{"compound": "(101) ordered Ba2As0.5P0.5 surface", "space_group": "P4/mmm", "system": "film 4.4 angstroms in thickness", "method": "MACE-MPA-0 (machine-learned potential)", "E_surf [J/m2]": 0.18}